Calculated properties

* clean (110)-oriented RuAl surface, F atom (bonded to Mo, and to Ru of the surface) of intact adsorbed MoF6, adsorbed at a surface density of 1.00 × 10¹⁴ per cm²: PBEsol ΔSCF on r2SCAN+rVV10 geometries (remark: not checked against measurements; partly dissociated, with a bond stretched by over 18%; at best metastable, as a reacted form is lower) BE(F 1s) + Φ(adsorbate-free surface) − BE(F 1s, F bonded to Mo in MoF6 gas) -3.89 eV
* gaseous TeHPh, name: hydrido(phenyl)tellurium: ωB97M-V//ωB97X-D3(BJ) (remark: not checked against measurements; the ion is at best metastable) EA (adiabatic) -0.13 eV, anion vertical detachment energy 0.63 eV
* polar o-phase (Pca21) ZrO2 (101) film with 16 layers of metal ions and vacuum on both sides, polar axis along c, clean surfaces, labeled by the as-cut polarization: PBEsol on r2SCAN+rVV10 geometries (remark: not checked against measurements) bulk energy of the parent phase with respect to monoclinic P21/c bulk 52.3 meV per cation
* gas-phase dissociative electron attachment e⁻ + ZrEtCl → ZrEt⁻ + Cl: ωB97M-V//ωB97X-D3(BJ) (remark: not checked against measurements; a ground state's spin is unsure) thermodynamic energy threshold E_thr at 0 K 4.66 eV
* Si(111) with one F on each top Si atom, etch step (*Si)3Si• + SF4(g) → (*Si)3SiF + SF3(g) (the dangling bond taking F from SF4), surface area of 1.15 nm² per cell: RPBE//r2SCAN+rVV10 (remark: not checked against measurements) adsorption energy before reaction (negative if bound) 0.18 eV, overall reaction energy, separated reactants to separated products -1.66 eV, reaction energy to the adsorbed products, referenced to the separated reactants, excluding desorption -1.57 eV, E_des(product) -0.09 eV
* layered hexagonal (held flat) GaN with Sc on 41.7% of the cation sites, clamped to the wurtzite phase's (0001) plane at 0% biaxial strain, one quasi-random Ga28Sc20N48 cell: HSE06 on r2SCAN+rVV10 geometries (remark: not checked against measurements) VBM relative to the wurtzite film's VBM (anion-aligned) 0.92 eV, E_CBM − E_CBM(wurtzite film), aligned at the anions 0.11 eV
* cubic diamond (carbon), O-vacancy complex, charge state -1, total spin 3/2, point group approx. Cs: r2SCAN on HSE06 geometries (remark: such values missed their lab check; the ground state is unsure; not corrected for spin contamination) axial ZFS DSS from the spin-spin interaction alone -1365 MHz, spin-spin ZFS parameter abs(ESS) 230 MHz
* *MoO(N(CH3)2) → *Mo(N(CH3)2) + *O step on molybdenum (321): RPBE//rev-vdW-DF2 activation energy from the adsorbed reactant 0.52 eV